- MoPd4 [I4/m], V_{Mo}×, 30-atom simulation cell: r²SCAN+D3(BJ) N(E) within ~0.4 eV of E_F 0.848 states/eV per atom
- α-bismuth, Nb_{Bi}, substituted fraction x = 1/32: HSE06 N(E) within ~0.4 eV of E_F 0.323 states/eV per atom